## 4H-SiC, silicon on the carbon site neighboring a fluorine-on-carbon substitution
hybrid DFT (HSE06) results
transition level above valence band (+3/+1): 0.52 eV
transition level below conduction band (+3/+1): 2.62 eV
transition level above valence band (+1/0): 2.77 eV
transition level below conduction band (+1/0): 0.37 eV
transition level above valence band (0/-1): 3.02 eV
transition level below conduction band (0/-1): 0.12 eV

## Na2ZnCl4 (sodium zinc chloride) (Pnma), (100) slab, Na-terminated, with 2 Cl beneath
DFT (r2SCAN) results
tensile surface stress averaged over directions: -0.3 N/m

## Ruddlesden-Popper Ba2ZrO4 (I4/mmm), interstitial Zr
r²SCAN with HSE06 band edges results
remark: further charges may be stable
zero phonon line (hole capture at charge +3): 3.92 eV
relaxation energy (hole capture at charge +3): 1.30 eV
mean phonon energy (hole capture at charge +3): 53 meV
lower bound on the Huang Rhys factor (hole capture at charge +3): 24.7
classical barrier to nonradiative capture (hole capture at charge +3): 1.32 eV
emission peak if radiative (hole capture at charge +3): 2.62 eV

## Al2S3 (I41/amd), S on Al's site, site 16h at 0 0.02 0.67
r²SCAN with HSE06 band edges results
unpaired electrons (charge +1): 0.00
unpaired electrons (charge 0): 1
unpaired electrons (charge -1): 0.00

## MgCu2SiSeS3 (Cm), aluminum-on-silicon substitution, in the growth limit that most favours this defect
r²SCAN with HSE06 band edges results
formation energy with Fermi level at valence band top (charge 0): 1.14 eV
formation energy with Fermi level at valence band top (charge -1): 1.31 eV

## MgZnSnF6 (magnesium zinc tin fluoride) (P312), (10-10) slab, SnF2-terminated, with Mg beneath, from the bulk band edges
hybrid DFT (HSE06) results
electron affinity: 1.98 eV

## SrMnCuGe2 (strontium manganese copper germanide) (I-4m2), (001) slab, Sr-terminated, with Ge beneath
DFT (r2SCAN) results
work function: 2.35 eV

## Fe2ScF9 (P-3m1), (0001) surface, ending in half a plane of F over Fe
r²SCAN+U results
moment within spheres of topmost atoms (Fe): 3.80 μB

## BaMg2P2 (barium magnesium phosphide) (P-3m1), (0001) slab, terminated by a half-occupied layer of Ba, with P beneath, from the bulk band edges
hybrid DFT (HSE06) results
remark: The ionisation energy lies outside the usual range, so it may be wrong
electron affinity: -0.08 eV

## V3TeI4Br3 (P1)
r²SCAN+U+rVV10 results
exfoliation energy: 13.8 meV/Å²
exfoliation energy: 66 meV/atom
layer ionisation energy: 6.03 eV

## BaIr2Si2 (barium iridium silicide) (P21/c), dilute Ga impurity
DFT (r2SCAN) results
remark: it replaces Si
heat of solution at saturation: 0.00 eV
change of volume: 4.0 Å³ per solute atom

## ordered In0.25Al0.75As (P-43m), (210) slab, terminated by a half-occupied layer of InAl, with As beneath, from the bulk band edges
DFT (r2SCAN) results
ionization energy: 5.49 eV

## MnCaP2O7 (P-1), (010) slab, terminated by 3 O, with Ca beneath, from the bulk band edges
r²SCAN+U results
ionization energy: 6.77 eV

## ZnBeGe2As4 (I-42m), (101) slab, terminated by a half-occupied layer of As, with Ge beneath and, on the other side, terminated by a half-occupied layer of As, with Zn beneath
DFT (r2SCAN) results
mean surface energy: 1.02 J/m²
mean tensile surface stress averaged over directions: 1.8 N/m

## ordered Sr0.5Ca0.5Br2 (P2/m)
r²SCAN+rVV10 results
formation energy: -2.32 eV per atom

## intermetallic NdIrIn2 (Cmcm), (001) slab, In-terminated, with NdIr beneath
DFT (r2SCAN) results
outer atoms move out from slab middle (In): -0.09 Å